Computed values

With r2SCAN shifted to the HSE06 gap, we obtain for LiAgO in I4/mmm a static index of refraction (electronic only) of 2.20, an electronic contribution to the dielectric constant of 4.82, an index of refraction at 589 nm of 2.32, a birefringence in the long-wavelength limit of 0.110, a birefringence at 589 nm of 0.133 and a threshold energy for direct absorption of 1 per micrometer of 3.38 eV.
With r2SCAN+U shifted to the HSE06 gap, we obtain for Mn2O(PO4) in Pnma a n_a(589 nm) of 1.89, a refractive index n_b at 589 nm of 2.19 and a RI at 589 nm (along c) of 2.12.
With DFT (r2SCAN), we obtain for Mo3FePtN in P2_13 a plasma frequency of 1.58 eV, a √⟨v_F²⟩ of 1.45 ×10⁵ m/s, a λ × ρ_0 of 31.7 ×10⁻¹⁶ Ω m² and a transport spin polarization of 13 %.
With DFT (r2SCAN), we obtain for Ag5Rh2F12 in C2/m a mean Bader effective charge Q_B of Ag of 0.90 e, a mean Bader effective charge Q_B of Rh of 1.64 e and a mean Bader effective charge Q_B of F of -0.65 e.
Calculations on La2Ni5Pt5 in Pmmm with DFT (r2SCAN) yield a N_5d(E_F) of La in states/(eV·La atom) of 0.25, a N_4f(E_F) of La in states/(eV·La atom) of 0.051, a N_3d(E_F) of Ni in states/(eV·Ni atom) of 0.82 and a N_5d(E_F) of Pt in states/(eV·Pt atom) of 0.49.
Calculations on Rb2MoIBr5 in I4mm with r2SCAN+U+rVV10 yield a conduction-band effective mass of 1.40 m0.
Calculations on Y3Cu8Zn3 in Immm with DFT (r2SCAN) yield a cell volume per atom of 16.0 Å³ per atom.
With r2SCAN+rVV10, we obtain for Zn3AsI3 in Pm an effective hole mass parallel to b of 0.18 m0, a hole effective mass at 13° from the a axis of 2.0 m0 and a m_h at 13° to the (001) plane normal of 2.3 m0.
Calculations on Ca4As2Se in Fd-3m with r2SCAN+rVV10 yield an elastic constant C11 of 49.2 GPa, an elastic constant C12 of 33.1 GPa and an elastic constant C44 of 15.7 GPa.
With DFT (r2SCAN), we obtain for Sc4MgC2Te in P-6m2 an interband imaginary permittivity ε″ at 3 eV of 6.6 and an interband imaginary permittivity ε″ at 5 eV of 9.3.
With DFT (r2SCAN), we obtain for Ni12GaSi3 in P4/mmm a plasma frequency of 2.03 eV, a √⟨v_F²⟩ of 1.71 ×10⁵ m/s, a λ × ρ_0 of 24.9 ×10⁻¹⁶ Ω m², a smallest intraband plasma frequency of 1.94 eV, a maximum plasma frequency of 2.07 eV and a resistivity × MFP along the best axis of 23.0 ×10⁻¹⁶ Ω m².
Calculations on Ti2ZnN in R-3m with DFT (r2SCAN) yield a cell volume per atom of 12.9 Å³ per atom.
With r2SCAN+U, we obtain for K2MnCl6 in Fm-3m a net magnetization of 0.00 μB/atom.
Calculations on Cs2LiFe(CN)6 in Fm-3m with r2SCAN shifted to the HSE06 gap yield a static index of refraction (electronic only) of 1.66, an electronic contribution to the dielectric constant of 2.76, an index of refraction at 589 nm of 1.69, a ν_d of 27, a threshold energy for direct absorption of 1 per micrometer of 3.10 eV and a calculated E_onset − E_g of 0.27 eV.
Calculations on La3Rh2Zn9 in Immm with DFT (r2SCAN) yield a reflectivity (450 nm) of 55 %, a reflectivity (550 nm) of 59 %, a reflectivity (633 nm) of 63 % and a reflectivity (650 nm) of 64 %.
Calculations on CoRhSb2 in P-3m1 with DFT (r2SCAN) yield a maximum ρλ over the transport axes of 17.8 ×10⁻¹⁶ Ω m².
With DFT (r2SCAN), we obtain for SrPd12P6 in R-3m a reflectance dip wavelength of 400 nm and a reflectance at the dip minimum of 34 %.
With r2SCAN+rVV10, we obtain for δ-Cd(IO3)2 a principal component of the electric field gradient at the cadmium site of -2.74 ×10²¹ V/m² and a Cd quadrupolar asymmetry parameter η_Q of 0.34.
Calculations on CrTi(PO4)3 in P1 with hybrid DFT (HSE06) yield a calculated bandgap of 1.04 eV.
With DFT (r2SCAN), we obtain for Ba3(VO)2(PO4)4 in P-1 a cell volume per atom of 14.1 Å³ per atom.
Calculations on Ti2NbP in Pnma with DFT (r2SCAN) yield an electronic density of states at the Fermi level N(E_F) of 0.58 per eV per atom.
With DFT (r2SCAN), we obtain for ZrNiGa in P-62m a shear modulus of 83.9 GPa, a Young's modulus of 213 GPa, a lateral contraction ratio ν of 0.27, a crystallographic density D_x of 7.82 g/cc, a bulk modulus of 154 GPa and a universal anisotropy index A^U of 0.41.
Calculations on Hf2Pt3Zn in P4mm with DFT (r2SCAN) yield a shortest Hf–Pt bond length of 2.70 Å and a shortest Pt–Zn bond length of 2.73 Å.
Calculations on AgInSnSe4 in Imma with r2SCAN+rVV10 yield a shear modulus of 17.7 GPa, a Young's modulus of 48.4 GPa, a lateral contraction ratio ν of 0.37, a crystallographic density D_x of 6.06 g/cc, a bulk modulus of 62.5 GPa and a universal anisotropy index A^U of 2.3.
With DFT (r2SCAN), we obtain for K2OsCdH6 in P-3m1 an electron effective mass m_n* (density of states) of 2.1 m0, a conduction band effective density of states N_c at 300 K of 7.4e+19 cm⁻³, an energy separation between the two lowest conduction bands of 0.53 eV, a hole eff. mass of 5.9 m0, a valence-band density-of-states effective mass of 16 m0 and a N_v at 300 K of 1.6e+21 cm⁻³.
Calculations on Ra2MgPtO6 in Fm-3m with DFT (r2SCAN) yield a modulus of the Pt atomic spin moment with SO coupling of 0.49 Bohr magnetons, a modulus of the O atomic spin moment with SO coupling of 0.18 Bohr magnetons and a total spin mag. moment incl. SO coupling of 1.84 μB per formula unit.
Calculations on Li3CrPu2S6 in C2/m with DFT (r2SCAN) yield a conduction-band effective mass of 3.40 m0.
Calculations on Ti2Ni9Al in P4/mmm with DFT (r2SCAN) (remark: metallic, and in good metals electrons carry most of the heat) yield a bulk/shear modulus ratio of 2.02, a speed of longitudinal sound waves of 6.60 km s⁻¹, a transverse acoustic velocity of 3.61 km s⁻¹, a Debye velocity of 4.02 km s⁻¹, a θ_D of 535 K and a minimum lattice thermal conductivity κ_min of 1.5 W m⁻¹ K⁻¹.
Calculations on chalcopyrite CdSnAs2 in I-42d with r2SCAN+rVV10 yield a reflectance dip wavelength of 490 nm and a reflectance at the dip minimum of 33 %.
Calculations on ScHfRu in Amm2 with DFT (r2SCAN) yield a cell volume per atom of 18.8 Å³ per atom.
With DFT (r2SCAN), we obtain for Ca3In11 in Immm a reflectivity (450 nm) of 72 %, a reflectivity (550 nm) of 71 %, a reflectivity (633 nm) of 68 % and a reflectivity (650 nm) of 68 %.
Calculations on HfMnAu4 in P4/mmm with DFT (r2SCAN) yield a calculated bandgap of 0.00 eV.